DFT results

[HSE06 hybrid DFT] HfO₂ (Pca2₁), complex formed by Al on the Hf site and an O-site vacancy (AlHf–VO): metastable charge-state transition level (1-/2-) referenced to the VBM = 5.89 eV, metastable charge-state transition level (1-/2-) under the CBM = 0.20 eV, metastable charge-state transition level (2-/3-) referenced to the VBM = 5.54 eV, metastable charge-state transition level (2-/3-) under the CBM = 0.54 eV